Calculated properties

PBEsol run on cesium bismuth oxide CsBiO3 [Pm-3m], -0.8% uniaxial strain along [001] finished: E_strain = 0.658 meV atom⁻¹, tension-positive uniaxial stress = -1.496 GPa
PBE run on rhenium boride Re3B [Cmcm], -2.4% uniaxial strain along [100] (remark: doubtful) finished: E_strain = 10.23 meV atom⁻¹
r2SCAN run on hafnium titanium sulfide Hf3TiS8, isolated sheet, +2% biaxial strain in its plane finished: E_strain = 9.253 meV atom⁻¹, mean normal membrane stress (tension positive) = 1.904 N/m
PBEsol run on scandium indium oxide ScInO3 [R3c], +1% biaxial strain in the (10-10) plane finished: E_strain = 1.919 meV atom⁻¹, average of the two in-plane principal stresses (tension taken as positive) = 2.514 GPa
LDA run on B4P2AsSb [Pmm2], +2% uniaxial strain along [001] finished: E_strain = 4.204 meV atom⁻¹, tension-positive uniaxial stress = 5.283 GPa
PBEsol run on niobium phosphide NbP [I41md], +0.75% biaxial strain in the (001) plane finished: E_strain = 1.824 meV atom⁻¹, average of the two in-plane principal stresses (tension taken as positive) = 2.757 GPa
PBE run on cadmium mercury telluride Cd3Hg2Te5 [R3m], +2% biaxial strain in the (100) plane finished: E_strain = 4.628 meV atom⁻¹, average of the two in-plane principal stresses (tension taken as positive) = 1.120 GPa
r2SCAN run on tin lead sulfide SnPbS2 [P4/mmm], +4.5% shear strain between [110] and [001] finished: E_strain = 3.280 meV atom⁻¹, shear stress τ = 0.911 GPa
PBEsol run on β-MoSi2 [P6222], +2.4% uniaxial strain along [1-100] finished: E_strain = 8.469 meV atom⁻¹, tension-positive uniaxial stress = 8.377 GPa
PBE+D3(BJ) run on nevskite (BiSe), +0.5% biaxial strain in the (0001) plane finished: E_strain = 0.297 meV atom⁻¹, average of the two in-plane principal stresses (tension taken as positive) = 0.381 GPa
PET-OMAD-S (machine-learned potential) run on lutetium tantalum oxide LuTaO4 [P2/c], +3% biaxial strain in the (001) plane, other dimensions held finished: E_strain = 17.57 meV atom⁻¹, average of the two in-plane principal stresses (tension taken as positive) = 6.678 GPa
PBE run on yttrium scandium tantalum oxide YScTa2O8 [P2], -1% uniaxial strain along [010] finished: E_strain = 0.397 meV atom⁻¹, tension-positive uniaxial stress = -1.008 GPa
SevenNet-0 (machine-learned potential) run on FeCo4Ni [P3m1], -0.5% biaxial strain in the (0001) plane finished: E_strain = 0.380 meV atom⁻¹, average of the two in-plane principal stresses (tension taken as positive) = -1.186 GPa
PBE run on calcite-type ScBO3 [R-3c], +3.6% biaxial strain in the (0001) plane, other dimensions held finished: E_strain = 33.11 meV atom⁻¹, average of the two in-plane principal stresses (tension taken as positive) = 13.72 GPa
MACE-MPA-0 (machine-learned potential) run on lithium indium hafnium oxide LiInHf2O6 [R3], +1% uniaxial strain along [0001] finished: E_strain = 0.573 meV atom⁻¹, tension-positive uniaxial stress = 1.450 GPa
MACE-MPA-0 (machine-learned potential) run on Li2HCl [R-3m], +2% uniaxial strain along [1-100] finished: E_strain = 0.328 meV atom⁻¹, tension-positive uniaxial stress = 0.311 GPa
MACE-MPA-0 (machine-learned potential) run on Zn7S4Se3 [R3m], +1.6% biaxial strain in the (0001) plane, other dimensions held finished: E_strain = 5.035 meV atom⁻¹, average of the two in-plane principal stresses (tension taken as positive) = 2.229 GPa
PBEsol run on paraelectric LiNbO3, +3% uniaxial strain along [1-100] finished: E_strain = 6.201 meV atom⁻¹, tension-positive uniaxial stress = 6.505 GPa
PBEsol run on indium aluminum nitride InAlN2 [P3m1], -1.5% uniaxial strain along [0001] finished: E_strain = 2.211 meV atom⁻¹, tension-positive uniaxial stress = -3.488 GPa
PET-OMat-S (machine-learned potential) run on intermetallic Fe2CoNi [I-4m2], +2.4% uniaxial strain along [110] finished: E_strain = 3.670 meV atom⁻¹, tension-positive uniaxial stress = 4.158 GPa
PBE+D3(BJ) run on Pt2SSe3 [P3m1], +1.2% uniaxial strain along [11-20] finished: E_strain = 1.202 meV atom⁻¹, tension-positive uniaxial stress = 1.686 GPa
PET-MAD-S 1.6 (machine-learned potential) run on TaReMo2P4 [Pmm2], -1% biaxial strain in the (001) plane finished: E_strain = 3.800 meV atom⁻¹, average of the two in-plane principal stresses (tension taken as positive) = -4.245 GPa
rigid-ion Morse (force field) run on GeSi3O8 [C2], -0.75% biaxial strain in the (001) plane finished: E_strain = 0.211 meV atom⁻¹, average of the two in-plane principal stresses (tension taken as positive) = -0.327 GPa
Stillinger-Weber (force field) run on CdZnSeTe [P3m1], +1.5% biaxial strain in the (11-20) plane finished: E_strain = 3.836 meV atom⁻¹, average of the two in-plane principal stresses (tension taken as positive) = 1.455 GPa
PBEsol run on SnSi3C4 [P3m1], -1.5% biaxial strain in the (0001) plane finished: E_strain = 8.310 meV atom⁻¹, average of the two in-plane principal stresses (tension taken as positive) = -7.802 GPa
EAM (force field) run on intermetallic NiPtAg2Cu4 [P4/mmm], +2.4% biaxial strain in the (001) plane finished: E_strain = 3.367 meV atom⁻¹, average of the two in-plane principal stresses (tension taken as positive) = 1.776 GPa
PET-OMAD-S (machine-learned potential) run on InGa5N6 [Cm], +4.5% biaxial strain in the (001) plane finished: E_strain = 42.05 meV atom⁻¹, average of the two in-plane principal stresses (tension taken as positive) = 11.87 GPa
PET-OMat-S (machine-learned potential) run on titanium niobium vanadium nitride TiNbVN3 [Imm2], +2.25% shear strain between [100] and [001] finished: E_strain = 2.865 meV atom⁻¹, shear stress τ = 4.030 GPa
PET-OMat-S (machine-learned potential) run on Mg2GeSiN4 [Pc], +1.5% uniaxial strain along [100] finished: E_strain = 2.074 meV atom⁻¹, tension-positive uniaxial stress = 3.921 GPa
PET-MAD-S 1.6 (machine-learned potential) run on intermetallic Ti3Nb2Al3 [P63/mcm], +1.5% biaxial strain in the (10-10) plane, other dimensions held finished: E_strain = 6.074 meV atom⁻¹, average of the two in-plane principal stresses (tension taken as positive) = 3.698 GPa
PET-OMAD-S (machine-learned potential) run on ZrO2 [P42/nmc], +1% biaxial strain in the (110) plane finished: E_strain = 2.710 meV atom⁻¹, average of the two in-plane principal stresses (tension taken as positive) = 3.770 GPa
PBEsol run on 3C-GeC, -2% biaxial strain in the (001) plane finished: E_strain = 11.35 meV atom⁻¹, average of the two in-plane principal stresses (tension taken as positive) = -7.777 GPa